Task: estimate the vdW-DF3-opt1 result for Zr4TaGe3 (space group I4/mcm, #140).
Answer: atomic volume 18.5 Å^3/atom

Task: estimate the LDA result for Sr3BiO6 (space group R-3) (+1% uniaxial strain along [0001]).
Answer: atomic volume 16.2 Å^3/atom

Task: estimate the r2SCAN result for Ba2AuAg3Ge4 (space group P-4m2, #115).
Answer: atomic volume 23.0 Å^3/atom

Task: estimate the PBEsol result for ZnGeO3 (space group Cmcm, #63).
Answer: atomic volume 9.4 Å^3/atom